Simulation summary

Within PBE0-D3(BJ)//ωB97X-D3(BJ), the homogeneous gas reaction WO$_{2}$Cl$_{2}$ + H$_{2}$ → WH(O)(OH)Cl$_{2}$ (addition route) (remark: not checked against measurements) is found to have a ΔH$_{rxn}$ at 298 K of 31.7 kJ/mol.